Computed values

compound & case & method & remark & result \\
\hline
SH added to a Si dangling bond backed by two N and one O, near the interface between Si4O5N2 and the (001) face of Si & depth in a-Si4O5N2 = 4.1 Å, relative to interface 1 & HISS & one site in one model; the site was built around H, so may be tight; a lower structure may be missing; not checked against measurements & EB vs. free SH radical, positive if bound, constant charge 0 1.18 eV; binding energy (positive if bound) relative to a free SH radical, Fermi level at the VBM of Si 1.13 eV; passivation energy relative to a free SH radical (positive for binding), mid-gap Fermi level in Si 1.18 eV; binding energy of SH relative to the free radical (positive = bound), Fermi energy at the Si conduction band edge 1.18 eV \\
Ge_2O≡Ge• dangling bond with added SH, near the Al2O3/Ge(001) interface & top interface Al2O3/Ge(001), no. 1, 0.8 Å on the Ge side & HSE06 & one site in one model; the site was built around H, so may be tight; a lower structure may be missing; not checked against measurements & EB vs. free SH radical, positive if bound, constant charge 0 2.42 eV; binding energy (positive if bound) relative to a free SH radical, Fermi level at the VBM of Ge 2.42 eV; passivation energy relative to a free SH radical (positive for binding), mid-gap Fermi level in Ge 2.18 eV; binding energy of SH relative to the free radical (positive = bound), Fermi energy at the Ge conduction band edge 1.85 eV \\